Calculated properties

Task: estimate the r2SCAN+rVV10 result for a gallium atom occupying a zinc lattice site (site 2 of 2) in MgZn2O3 (#36) (1 in 8) (remark: doubtful: it includes the strain energy of another functional's geometry).
Answer: ΔE_sub 0.33 eV

Task: estimate the PBE result for a chlorine atom occupying a carbon lattice site in Nb2WCN2 (#156) (1 in 4).
Answer: ΔE_sub 4.07 eV

Q: What does MACE-MPA-0 (machine-learned potential) give for an iron atom occupying a cobalt lattice site in Co2NiSi6 (#164) (1 in 8)?
A: The ΔE_sub is 0.56 eV.

Task: estimate the PET-MAD-S 1.6 (machine-learned potential) result for Ti substituting for Nb in Ta2NbC3 (P-3m1) (1 in 4).
Answer: ΔE_sub -0.96 eV

Q: What does PET-MAD-S 1.6 (machine-learned potential) give for V substituting for Re in ReO3 (P6322) (under +1.5% of biaxial strain in the (0001) plane, 1 in 6)?
A: The ΔE_sub is -1.78 eV.

Q: What does r2SCAN+rVV10 give for an aluminum atom occupying a tin lattice site (site 3 of 3) in SnSi3 (#146) (1 in 6) (remark: doubtful: it includes the strain energy of another functional's geometry)?
A: The ΔE_sub is 0.26 eV.

Q: What does PET-MAD-S 1.6 (machine-learned potential) give for Cl substituting for S (next to 1 Nb and 2 W) in a sheet of NbW2S6 (1 in 30)?
A: The ΔE_sub is -0.10 eV.

Task: estimate the MACE-MPA-0 (machine-learned potential) result for a tantalum atom occupying a zirconium lattice site (site 1 of 2) in ZrSiC2 (#156) (1 in 8).
Answer: ΔE_sub -1.05 eV

Q: What does PBEsol give for an arsenic atom occupying a tellurium lattice site (site 5 of 6) in Hg2ZnTe3 (#1) (1 in 12)?
A: The ΔE_sub is 0.86 eV.

Q: What does optB88-vdW give for a substitutional iodine atom in elemental selenium (#221) (1 in 64) (remark: doubtful: it includes the strain energy of another functional's geometry)?
A: The ΔE_sub is -0.07 eV.

Task: estimate the PBE+D3(BJ) result for As substituting for S in Hf2SSe3 (P-3m1) (1 in 6).
Answer: ΔE_sub 2.59 eV

Q: What does SevenNet-0 (machine-learned potential) give for a silver atom occupying a palladium lattice site (site 1 of 2) in Pd3Li3Al2 (#25) (1 in 12)?
A: The ΔE_sub is 1.02 eV.

Q: What does r2SCAN give for a manganese atom occupying an iridium lattice site in IrPt3Si4 (#6) (1 in 4) (remark: doubtful: it includes the strain energy of another functional's geometry)?
A: The ΔE_sub is 0.94 eV.

Task: estimate the PET-OMat-S (machine-learned potential) result for a nickel atom occupying an aluminum lattice site in ThAl2 (#227) (1 in 16).
Answer: ΔE_sub -0.30 eV

Q: What does BLYP give for P substituting for O (site 1 of 4) in SnSiO4 (P21) (1 in 16) (remark: doubtful: it includes the strain energy of another functional's geometry)?
A: The ΔE_sub is 4.25 eV.

Q: What does SevenNet-l3i5+D3(BJ) (machine-learned potential) give for Cl substituting for O (next to 2 Ti) in Pb2ZrTiO6 (Pmm2) (1 in 24)?
A: The ΔE_sub is 1.84 eV.